## 3C-SiC [F-43m], beryllium substitutional on silicon (Be_{Si}), -2 charge state, 1 × 10²⁰ defects per cm³, excluding phonon scattering by free carriers
PBEsol (partly with r²SCAN force constants) + T-matrix and Boltzmann transport results
remark: the same calculation in r2SCAN missed its lab check on dopants that give free carriers; the defect's scattering is probably a little low; the change in the bonds probably reaches beyond the atoms calculated
mean phonon-defect scattering rate (2 THz): 0.055 ns⁻¹
mean phonon-defect scattering rate (3 THz): 0.26 ns⁻¹
mean phonon-defect scattering rate (4 THz): 0.74 ns⁻¹
mean phonon-defect scattering rate (6 THz): 4.0 ns⁻¹
mean phonon-defect scattering rate (8 THz): 25 ns⁻¹
mean phonon-defect scattering rate (12 THz): 85 ns⁻¹